compound & symmetry & case & method & remark & surface energy γ [J/m2] \\
\hline
(01-18)-oriented Sc2HfTiN4 surface & R-3m & - & PBEsol & - & 1.49 \\
(103)-oriented FeNiSi4 surface & I4_1/amd & NSP calculation & r2SCAN & - & 1.85 \\
(001)-oriented matlockite-type lead bromofluoride surface & - & - & r2SCAN & - & 0.09 \\
(010)-oriented Zr3CuO surface & Cmcm & - & r2SCAN & - & 1.61 \\
(20-21)-oriented Co3Be4B2 surface & P-62m & NSP calculation & r2SCAN & - & 2.46 \\
(0001)-oriented LiBeP surface & P6_3mc & - & r2SCAN+rVV10 & - & 0.72 \\
(10-10)-oriented MoZn2 surface & P6_3/mmc & alternative slab cut & PBEsol & - & 2.19 \\
(100)-oriented AgBi3O6 surface & P2_1/c & - & r2SCAN & - & 0.57 \\
(11-1)-oriented tetraboron carbide surface & Cm & - & r2SCAN & may be polar & 3.52 \\
(10-14)-oriented Zr3B4N surface & R-3m & - & PBEsol & - & 3.22 \\
(110)-oriented ErNbRuOs surface & F-43m & - & r2SCAN & - & 2.12 \\
(110)-oriented MgBeS2 surface & Pna2_1 & - & r2SCAN & - & 0.55 \\
LiY2Mg2AlB12 & Pmc21 & (110) surface & r2SCAN & - & 2.05 \\
(01-18)-oriented HfTaCN surface & R-3m & - & r2SCAN & - & 1.62 \\
(310)-oriented PbSn2Po3 surface & I4/mmm & - & r2SCAN+rVV10 & - & 0.39 \\
(30-32)-oriented ZrIrIn surface & P-62m & - & r2SCAN & - & 1.61 \\
(111)-oriented CoZn surface & C222_1 & - & r2SCAN & - & 1.72 \\
(110)-oriented YTa2O6 surface & Pmc2_1 & - & r2SCAN & - & 1.15 \\
(110)-oriented lithia surface & P4_2/mnm & - & r2SCAN & - & 0.76 \\
BaZnF4 & P21/c & (001) surface & r2SCAN & - & 0.51 \\